Calculated properties

Calculations on SrPbHfTiO6 (I-4) with LDA+U (remark: doubtful: the cell and its end members may not have kept one structure) yield an energy of mixing from Sr2HfTiO6 and Pb2HfTiO6 in the I4/m structure of -0.336 meV/atom.